Computed values

r²SCAN+rVV10 gives a free-standing (110) film of 4 cation layers cut from rutile (P42/mnm) GeO2 (2×1 cell, with 1 × (O added as a peroxide) on each face per 36 Å² cell) (remark: not checked against measurements) an average Bader charge per cation in cation layer 1 from each surface, both sides averaged of 2.50 e and an average Bader charge per cation in cation layer 2 from each surface, both sides averaged of 2.58 e.